{"formula": "GaAs", "sg": "F-43m", "case": "Ga-site Au at the 30° As-core Shockley partial, Burgers vector 1/6⟨112⟩, line along ⟨110⟩, glide plane (111), core structure: glide set, with its core atoms paired along the line, one defect per 16.0 Å of line", "xc": "r²SCAN", "remark": "not checked against measurements", "charge transition level ε(+1/0) in the bulk, relative to the VBM [eV]": 0.02, "charge transition level ε(0/-1) in the bulk, relative to the VBM [eV]": 0.27, "charge transition level ε(-1/-2) in the bulk, relative to the VBM [eV]": 0.57}
{"formula": "rutile SnO2", "sg": "P42/mnm", "case": "Ca on Sn's site, net spin 1 μB at charge -1 and 0 μB at charge -2", "xc": "DD-r2SCAN", "remark": "such values missed their lab check", "E_rel (q = -1, from the q = -2 geometry) [eV]": 1.13, "S_HR in charge state -1, from the geometry of charge state -2": 34, "effective phonon energy at charge -1, -1/-2 configuration coordinate [meV]": 28, "E_rel (q = -2, from the q = -1 geometry) [eV]": 1.36, "S_HR in charge state -2, from the geometry of charge state -1": 37, "effective phonon energy at charge -2, -1/-2 configuration coordinate [meV]": 32}
{"formula": "Ti–N bond cleavage in Ti(OH)₃-NH₂ (a cluster model of an oxidized titanium nitride surface) by HF₂⁻ in aqueous solution", "case": "3 further explicit waters, etchant at 1 mol/L, a path on which the metal first binds the new group", "xc": "PBE0-D3(BJ)/SMD//B3LYP-D4", "remark": "this method missed its lab check; includes the metal's uptake of water; the metal may hold too few waters", "free energy of the pre-reaction complex with respect to the isolated reactants at 25 °C [kJ/mol]": -0.3, "Gibbs free energy of the first intermediate (bond intact, new non-water ligand on the metal) relative to the separated reactants at 25 °C [kJ/mol]": -27.8, "relative free energy of TS2 at 25 °C (Ti-F bond formation, separated reactants taken as zero) [kJ/mol]": -16.1}
{"formula": "dissociation of adsorbed CH₃CH₂OH to adsorbed CH₂CH₂OH and H on Ru(0001) with 2.5 preadsorbed acetylacetonate ligands per nm²", "case": "1.59 nm² cell, acac: acetylacetonate", "xc": "optB88-vdW//rev-vdW-DF2", "remark": "the same calculation in rev-vdW-DF2 missed its lab check on clean surfaces' barriers; the clean surface's cell may differ in width", "change in transition-state energy from the clean surface, with both energies relative to the gas [eV]": -0.04}
{"formula": "amorphous In-Ga-Zn oxide (In:Ga:Zn = 3:1:2)", "case": "14 non-hydroxyl O atoms (those within 4 Å of the defect) at interstitial H (charge -1; as a hydroxyl; nearest metals Ga at 2.4 Å, Ga at 2.5 Å, In at 2.6 Å, In at 2.7 Å and Zn at 3.2 Å)", "xc": "r²SCAN", "remark": "not checked against measurements; a learned potential made the glass; it may ionize in a larger cell; metals trap two of the electrons, and in HSE06 such forms are almost never as stable as charge +1; without the cell's charged background, about 0.2 eV higher per unit of positive charge", "average initial-state O 1s BE shift vs. the same atoms in the defect-free cell [eV]": -0.08}
{"formula": "one Nb atom on free-standing monolayer 1H-MoS2 with O in place of both S atoms of one column", "case": "where it lands, in a periodic sheet of 81 atoms", "xc": "r2SCAN+rVV10", "highest occupied eigenvalue aligned to the electrostatic vacuum potential on the atom's side [eV]": -4.53, "LUMO energy relative to the vacuum level on the atom's side [eV]": -4.19}
{"formula": "GeSe in non-crystalline form", "case": "one Ar atom, at one cell's bottleneck, in a ring of 10 Ge and 6 Se atoms, centred 2.32 Å from the nearest atom of the undisturbed glass, closest contact Ar to Se 2.97 Å, at the transition state", "xc": "r2SCAN+rVV10", "remark": "a learned potential made the glass; the top is approximate, as no saddle converged", "QTAIM charge of Ar [e]": -0.06, "largest single-atom displacement of the glass network [angstrom]": 0.71, "deformation energy of the glass [eV]": 0.48}
{"formula": "zinc-blende InP", "case": "substitutional oxygen on the phosphorus site neighboring substitutional cadmium on the indium site, charge 0, atom: O with 3 In at 2.24 Å and 1 Cd at 2.69 Å, part of the defect", "xc": "HSE06 ΔSCF on r2SCAN geometries", "remark": "such values missed their lab check; HSE06 may give another structure; one k-point can split like atoms by about 0.3 eV", "O 1s XPS chemical shift vs. O on the P site (q = +1) [eV]": -0.50}
{"formula": "amorphous phase of In-Ga-Zn-O with 3:1:1 cation stoichiometry", "case": "In atom (bonded to 6 O; to 5 O without the defect; 3.62 Å from the defect) at interstitial H (charge -1; as a hydroxyl; nearest metals Zn at 2.5 Å, In at 2.6 Å, In at 2.6 Å, Ga at 2.6 Å and In at 2.9 Å)", "xc": "r²SCAN", "remark": "such values missed their lab check, which had only other elements; a learned potential made the glass; metals trap two of the electrons, and in HSE06 such forms are almost never as stable as charge +1; includes a lasting rearrangement of the glass", "nuclear quadrupole interaction constant C_Q(¹¹⁵In) [MHz]": 258, "EFG tensor asymmetry": 0.28}
{"formula": "rhombohedral NbLiO₃", "sg": "R3c", "case": "substitutional bromine on the oxygen site", "xc": "r2SCAN with HSE06 band edges", "remark": "a further charge may be stable; this method missed its lab check", "highest stable defect charge state [e]": 7, "lowest charge state that is stable [e]": 0.00}
{"formula": "C-type Y₂O₃", "case": "oxygen-site vacancy neighboring substitutional nitrogen on the oxygen site, charge 0, spin 1/2, about C1 symmetry, nucleus: Y with 4 O at 2.19 to 2.38 Å and 1 N at 2.20 Å, 3.71 Å from the atom with the most spin", "xc": "PBEsol on HSE06 geometries", "remark": "hardly checked against measurements for such a metal; the orbital term is left out, and may be large; the isotropic part lacks core polarization", "A_iso(⁸⁹Y) [MHz]": -16.9, "Y-89 axial HFCC b (A∥ = a_iso + 2b) [MHz]": -3.58}
{"formula": "wurtzite GaN", "case": "substitutional boron on the gallium site neighboring substitutional arsenic on the nitrogen site, charge +1, spin 1/2, about Cs symmetry, nucleus: Ga with 4 N at 1.95 to 2.10 Å, 3.12 Å from the atom with the most spin", "xc": "HSE", "remark": "the isotropic part lacks core polarization", "⁶⁹Ga A-tensor eigenvalue of least magnitude [MHz]": -16.9, "⁶⁹Ga A-tensor eigenvalue of intermediate magnitude [MHz]": -21.4, "⁶⁹Ga A-tensor eigenvalue of largest magnitude [MHz]": -22.0}
{"formula": "gas-phase abstraction Ni(EtCp)2 + F → Ni(cyclo[C(CHCH3)CHCHCHCH])(EtCp) + HF", "xc": "PBE0-D3(BJ)//ωB97X-D3(BJ)", "remark": "the same calculation in ωB97M-V missed its lab check on activation energies", "activation enthalpy at 298 K relative to the separated reactants on the doublet surface [kJ/mol]": -180.6}
{"formula": "hexagonal La2O3", "sg": "P-3m1", "case": "Hf on La's site next to interstitial H, charge +2, C1 symmetry, atom: the defect's H, with 1 O, 1 Hf and 2 La as neighbours", "xc": "r²SCAN", "on-site force constant along the stiffest axis (all other atoms fixed) [eV/Å²]": 35.1, "on-site IFC (intermediate axis, other atoms fixed) [eV/Å²]": 4.27, "minimum principal value of the onsite force-constant tensor Φ_ii (all other atoms clamped) [eV/Å²]": 3.00, "harmonic zero-point energy difference (H minus D) [meV]": 89}
{"formula": "CH₃CH(CH₃)NCCH₃* → CH₃C(CH₃)NCCH₃* + H* on Al/Cu-terminated θ-CuAl₂(101)", "xc": "rev-vdW-DF2", "C-H bond length in the transition state (breaking bond) [angstrom]": 1.72, "imaginary frequency of the transition state (magnitude, rigid slab) [cm-1]": 910, "total net Bader charge of the adsorbed species in the TS geometry [e]": -1.42, "zero-point vibrational energy correction to the forward reaction barrier [eV]": -0.23}
{"formula": "hydroxylated monoclinic HfO2(-111), with 2.3 terminal OH and 2.3 bridging OH per nm²", "case": "O atom (in C3H8AlO2; bonded to C and Al, and to Hf of the surface) of the adsorbed product of the step O-AlMe(OiPr)* + H2O → O-Al(OH)(OiPr)* + CH4 (earlier: AlMe2(OiPr) monomer binds at O-H and loses Me as CH4), coverage 0.76 per nm²", "xc": "r2SCAN ΔSCF on r2SCAN+rVV10 geometries", "remark": "its lab check passed, but had no case like this; the product may have lower forms", "O 1s BE (vs. E_vac of the adsorbate-free surface, one-point calibration to experiment) [eV]": 536.76, "XPS chemical shift of O 1s from the substrate component [eV]": 1.56, "O 1s BE shift from the substrate line (initial-state part only) [eV]": 0.54, "O 1s final-state shift vs. the substrate line [eV]": 1.02}
{"formula": "amorphous gallium zinc oxide with an atomic Ga:Zn ratio of 1:2", "case": "O atom (bonded to 1 Ga and 2 Zn; 3.33 Å from the defect) at an O vacancy with one H 2.4 Å away (charge -1; as H on metal; the missing O was bonded to 1 Ga and 3 Zn; the metals nearest to the vacant site are Zn at 1.6 Å, Ga at 1.8 Å, Zn at 2.0 Å, Zn at 2.5 Å and Zn at 3.5 Å)", "xc": "HSE06 on r2SCAN geometries", "remark": "such values missed their lab check; a learned potential made the glass; metals trap two of the electrons, and in HSE06 such forms are almost never as stable as charge +1", "¹⁷O C_Q [MHz]": 4.25}
{"formula": "isolated Mn adatom on strained Ag(111) (in-plane ε_xx = ε_yy = −3%)", "xc": "transition-state theory on PBEsol with r2SCAN+rVV10's prefactor", "remark": "not checked against measurements; only a scale, as the barrier is under 3 kT", "hop frequency per pathway in the easiest direction at 25 °C [s⁻¹]": 2.9e+11, "hop frequency per pathway in the easiest direction at 100 °C [s⁻¹]": 4e+11, "hop frequency per pathway in the easiest direction at 250 °C [s⁻¹]": 5.9e+11, "hop frequency per pathway in the easiest direction at 400 °C [s⁻¹]": 7.3e+11}
{"formula": "a shorted capacitor of wurtzite Al0.67Sc0.33N (0001) between Ti-ended TiN(111) electrodes", "case": "8 cation planes thick, ordered alloy with zigzag chains of the rarer cation, rock-salt TiN strained to fit the film, abrupt single-domain model, with Ru in place of the metal of the electrode's first plane at its top interface, polarized toward the top interface", "xc": "LDA on r2SCAN+rVV10 geometries", "remark": "the same calculation in HSE06 missed its lab check; the electrode is strained by up to 5.6%", "conduction-band offset from the electrode Fermi level (P away from the interface) [eV]": 0.45, "conduction-band offset from the electrode Fermi level (P toward the interface) [eV]": 1.43, "depth of the valence-band maximum below the electrode Fermi level (P away from the interface) [eV]": 2.36, "depth of the valence-band maximum below the electrode Fermi level (P toward the interface) [eV]": 1.38}
{"formula": "monoclinic ZrO₂", "case": "substitutional arsenic on the oxygen site, on the O site with 3 Zr neighbours at a mean 2.09 Å, net spin 0 μB at charge +1 and 1 μB at charge 0, in a metastable form at charge +1", "xc": "HISS", "remark": "it has rearranged away from the named sites; a lower electronic state was found; one charge is never the lowest (negative U); such values missed their lab check", "E_rel (q = +1, from the q = 0 geometry) [eV]": 1.93, "S_HR in charge state +1, from the geometry of charge state 0": 48, "effective phonon energy at charge +1, +1/0 configuration coordinate [meV]": 37, "E_rel (q = 0, from the q = +1 geometry) [eV]": 1.62, "S_HR in charge state 0, from the geometry of charge state +1": 63, "effective phonon energy at charge 0, +1/0 configuration coordinate [meV]": 23}
{"formula": "amorphous indium gallium oxide with an atomic In:Ga ratio of 1:2", "case": "Ga atom (bonded to 5 O; 3.29 Å from the defect) at interstitial H (charge -1; as H on metal; nearest metals Ga at 1.7 Å, In at 1.9 Å, Ga at 3.0 Å, Ga at 3.3 Å and In at 3.3 Å)", "xc": "r²SCAN", "remark": "not checked against measurements; a learned potential made the glass; usually not the lowest form at this charge; without the cell's charged background, about 0.2 eV higher per unit of positive charge; with the core hole its sign may differ", "initial-state ΔBE(Ga 1s) vs. the Ga mean in the defect-free film [eV]": -0.47, "initial-state Ga 1s core-level binding energy shift relative to the same atom in the defect-free structure [eV]": -0.12}
{"formula": "Re", "sg": "P63/mmc", "case": "dissolved Zr", "xc": "RPBE on r2SCAN geometries", "remark": "the same calculation in r2SCAN missed its lab check on differences between solutes", "Q_vac (equilibrium, from the most stable site) [eV]": 4.14}
{"formula": "amorphous Ga-Zn oxide (Ga:Zn = 5:1)", "case": "Zn atom (neighbours O at 1.99, 2.01, 2.04, 2.06 and 2.36 Å; nearest metal Ga at 2.97 Å; 3.09 Å from the defect) at interstitial H (charge +1; as a hydroxyl; nearest metals Ga at 2.4 Å, Ga at 2.4 Å, Ga at 2.5 Å, Ga at 2.9 Å and Zn at 3.1 Å)", "xc": "LAK on r2SCAN geometries", "remark": "such values missed their lab check; a learned potential made the glass", "QCC C_Q for Zn-67 [MHz]": 12.3, "EFG tensor asymmetry": 0.22}
{"formula": "fcc Rh symmetric tilt Σ5 (310)/[001] GB with Nb solute", "case": "one solute atom per 0.91 nm²", "xc": "RPBE", "remark": "the same calculation in r2SCAN missed its lab check", "E_seg,min (from a bulk Rh substitutional site, negative if bound) [eV]": -0.20}
{"formula": "HfN", "sg": "Fm-3m", "case": "in shear on (111) along [11-2], other stresses relaxed", "xc": "r²SCAN", "Cauchy shear stress τ under 1.4% shear deformation [GPa]": 2.80, "Cauchy shear stress τ under 3.5% shear deformation [GPa]": 6.93, "Cauchy shear stress τ under 7% shear deformation [GPa]": 13.3, "Cauchy shear stress τ under 10.5% shear deformation [GPa]": 19.5, "Cauchy shear stress τ under 14% shear deformation [GPa]": 25.4, "Cauchy shear stress τ under 17.5% shear deformation [GPa]": 30.2}
{"formula": "MFM capacitor at V = 0 (film: Pca21 Hf₀.₅Zr₀.₅O₂ (001), both electrodes: W (110))", "case": "8 cation planes thick, ordered alloy, bcc W strained to fit the film, abrupt single-domain model, polarization counted from cubic fluorite, with Pt in place of the metal of the electrode's first plane at its top interface, polarized away from the top interface", "xc": "PBEsol on r2SCAN+rVV10 geometries", "remark": "the same calculation in HSE06 missed its lab check; an electrode reconstructed", "conduction-band offset from the electrode Fermi level (P away from the interface) [eV]": 1.97, "conduction-band offset from the electrode Fermi level (P toward the interface) [eV]": 1.78, "depth of the valence-band maximum below the electrode Fermi level (P away from the interface) [eV]": 2.05, "depth of the valence-band maximum below the electrode Fermi level (P toward the interface) [eV]": 2.25}
{"formula": "rhombohedral YOF", "sg": "R-3m", "case": "substitutional silicon on the fluorine site", "xc": "HSE", "remark": "the host's gap may be too narrow", "(−/0) defect level below the bottom of the conduction band [eV]": 1.80}
{"formula": "amorphous In-Zn oxide (In:Zn = 1:3)", "case": "O atom (bonded to 3 Zn; 3.95 Å from the defect) at interstitial H (charge +1; as a hydroxyl; nearest metals Zn at 2.2 Å, Zn at 2.3 Å, Zn at 2.5 Å, Zn at 2.7 Å and Zn at 2.7 Å)", "xc": "r²SCAN", "remark": "not checked against measurements; a learned potential made the glass; without the cell's charged background, about 0.2 eV higher per unit of positive charge; with the core hole its sign may differ", "initial-state ΔBE(O 1s) vs. the O mean in the defect-free film [eV]": -0.39, "initial-state O 1s core-level binding energy shift relative to the same atom in the defect-free structure [eV]": 0.07}
{"formula": "α-Al₂O₃", "sg": "R-3c", "case": "interstitial rhodium, in its lowest form at each charge", "xc": "HSE", "remark": "not checked against measurements", "V_rel (q = +3, E_F = VBM) [Å³]": 18.1, "charge-state +3 relaxation volume, Fermi level pinned to the conduction band edge [Å³]": 42.7, "∂E^f/∂ε_biax, (001) plane, tensile ε > 0, q = +3, E_F = VBM [meV/%]": 18, "dE_f/dε (uniaxial stress ∥ [100], tensile ε > 0, q = +3, E_F = E_VBM) [meV/%]": 6}
{"formula": "Al₂Pt", "sg": "Fm-3m", "case": "V_Al–I complex", "xc": "r2SCAN+rVV10 on rescaled r2SCAN geometries", "remark": "not checked against measurements; the lowest interstitial has a host atom off its site, which may take a high barrier to reach; in the undisturbed crystal it would dissolve less, bind to vacancies much more strongly and perhaps move faster", "log10 of the vacancy concentration per host atom required to trap 50% of the I at 100 °C": -21.5, "log10 of the vacancy concentration per host atom required to trap 50% of the I at 400 °C": -11.6, "log10 of the vacancy concentration per host atom required to trap 50% of the I at 800 °C": -7.0}
{"formula": "amorphous SiO₂ with a surface OH density of 4.1 nm⁻²", "case": "band of the torsion of OH bonded to Si (mixed with the motion of the slab's own bonds; skeletal bend at Si bonded to four O; one mode per cell) at the reacting site before the step O-H* + (O)2Hf(C5H5)(NMe2)* → (O)3Hf(C5H5)* + HNMe2 (earlier: HfCp(NMe2)3 binds at O-H and loses NMe2 as HNMe2, then the grafted group loses NMe2 as HNMe2 to another O-H), 1.5 nm² cell", "xc": "GGA-PBEsol", "remark": "not checked against measurements; one small patch, and a learned potential made the glass; less sure, as it couples to atoms that were held; rough, from few k-points", "infrared intensity per cell, sum of the two in-plane polarizations [km/mol]": 180}
{"formula": "perovskite BaTiO₃ with 6 Ba replaced by Y and 6 Ti by Al in a supercell of 8 formula units", "case": "one quasi-random cell, stress-free, space group Cc, pseudocubic axes a ≤ b ≤ c", "xc": "PBEsol on r2SCAN+rVV10 geometries", "remark": "not checked against measurements", "average Born effective charge of Ba along the a axis [e]": 2.77, "avg. Ba Born effective charge (BEC, bb component) [e]": 2.91, "Born effective charge along c averaged over all Ba ions [e]": 2.91, "average Born effective charge of Y along the a axis [e]": 4.06, "avg. Y Born effective charge (BEC, bb component) [e]": 4.04, "Born effective charge along c averaged over all Y ions [e]": 4.04}